Computed values

infinite-layer LaNiO2 | PBEsol+DMFT | largest paramagnetic-state d-shell local moment at long times 0.813 μB | largest instantaneous d-shell magnetic moment 1.081 μB